When MgLi2O2 [P-3m1] is calculated with r2SCAN+D3(BJ), the CBM effective mass is 0.54 mₑ. We ran WC on YScGaN3 [P3m1] (on the lattice of YScInN3) and found that its CBM effective mass is 0.39 mₑ. We ran DFT (PBE) on Ruddlesden-Popper Sr2TiO4 (-3% biaxial strain in the (001) plane) (remark: doubtful) and found that its CBM effective mass is 0.56 mₑ. We ran GLLB-SC on CdH2O2 [P-3m1] and found that its CBM effective mass is 0.39 mₑ. When ordered ZnSe0.5Te0.5 [P-4m2] (+1% uniaxial strain along [001]) is calculated with DFT (PBEsol), the CBM effective mass is 0.08 mₑ. When cubic SrF2 [Fm-3m] (-1.5% biaxial strain in the (110) plane) is calculated with r2SCAN meta-GGA, the CBM effective mass is 0.52 mₑ. We ran DFT (PBEsol) on Mg2H3F [Imma] and found that its CBM effective mass is 0.55 mₑ. We ran PBE+D3(BJ) on NaInO2 [R-3m] (-2.25% uniaxial strain along [0001]) and found that its CBM effective mass is 0.28 mₑ.